Calculated properties

unsupported 6-cation-layer HfO₂ (100) slab cleaved from the centrosymmetric orthorhombic Pbcn phase, indexed on a 4.9 × 5.7 × 5.2 Å cell, with 1 H2O taken up on each face per 30 Å² cell / LDA on r²SCAN+rVV10 geometries (remark: not checked against measurements) / energy relative to the bulk monoclinic (P21/c) phase and free H2O at 0 K: 445.2 meV per cation / energy of the crystal that it was cut from relative to the bulk monoclinic (P21/c) phase: 184.9 meV per cation
a free-standing (001) film of 6 cation layers cut from antipolar orthorhombic (Pbca) ZrO2, indexed on a 10.1 × 5.3 × 5.1 Å cell, with 2 H2O taken up on each face per 53 Å² cell / r²SCAN+rVV10 (remark: not checked against measurements) / energy relative to the bulk monoclinic (P21/c) phase and free H2O at 0 K: 189.0 meV per cation / energy of the crystal that it was cut from relative to the bulk monoclinic (P21/c) phase: 21.0 meV per cation